Formula; Symmetry; System; Theory; Surface formation energy [J m⁻²]
YAlO3; Pnma; (121) surface; r2SCAN; 1.66